Calculated properties

Pd44Fe15C [#83] / r2SCAN meta-GGA / volume: 14 Å³ per atom
TaAlCa2O6 [#146] / HSE06 hybrid DFT / calculated least direct gap: 6.20 eV / calculated band gap with spin-orbit coupling: 6.10 eV
Ti3Hf3C5O (131) surface [#8] / r2SCAN meta-GGA / adsorption energy of whole CH4 in r2SCAN: -0.15 eV
TiMnLi2O4 [#91] / r2SCAN+U / calculated least direct gap: 2.17 eV